At the ωB97X-D3(BJ) level, gaseous TiCl2(NMe2)2⁺ (doublet, cation of: dichlorobis(dimethylamido)titanium) shows a N–Ti–N valence angle of 95 deg.